## wurtzite GaN co-doped with Zn (4.17% of cation sites) and Ti (4.17% of cation sites), stress-free, one quasi-random Ga44Zn2Ti2N48 cell, uniform polarization reversal through the layered hexagonal structure
DFT (LDA) results
remark: not checked against measurements
activation barrier for ferroelectric switching: 430.1 meV per formula unit
reaction energy of polarization switching, E_final − E_initial, without dopant rearrangement: 0.7 meV per formula unit
c-axis spontaneous polarization, half the polarization change on switching: 135.7 μC/cm²

## the reaction Al(N(CH3)2)(C2H5)2* → Al(N(CH3)2)(C2H5)* + C2H5* on Al/Sc-terminated Al3Sc(111)
rev-vdW-DF2 results
remark: this method missed its lab check
activation energy from the adsorbed reactant: 0.50 eV
apparent activation barrier, referenced to the gas-phase reactant: -1.36 eV